Calculated properties

Crystal & Symmetry & Functional & Bulk modulus [GPa] \\
\hline
Sr2Pb2Ge2Sb3As & Cm & MACE-MPA-0 (machine-learned potential) & 30 \\
WTi$_{3}$N$_{4}$ & P3m1 & PBEsol & 230 \\